formula	symmetry	system	theory	vacancy-induced Δμ_tot [Bohr magnetons]
Mn7Ni5Al4	P-43m, cubic	neutral Mn vacancy (V_Mn)	r2SCAN	4.14
CaZn2N2	P-3m1, trigonal	neutral N vacancy (V_N)	r2SCAN	0.00
TiNiPd2	P6_3/mmc, hexagonal	neutral Ni vacancy (V_Ni)	r2SCAN	0.00
AcRuO3	Pnma, orthorhombic	neutral O vacancy (V_O)	r²SCAN+U	0.00
Cr2(TeO3)3	P-3c1, trigonal	neutral Te vacancy (V_Te)	r2SCAN	4
KBa4GaAs2Te3	P2_1/c, monoclinic	neutral Te vacancy (V_Te)	r²SCAN+rVV10	0.07
Sr3BiN	Pm-3m	neutral Sr vacancy	r2SCAN	0.00
BeCdSi2As4	I-4, tetragonal	neutral Cd vacancy (V_Cd)	r2SCAN	0.00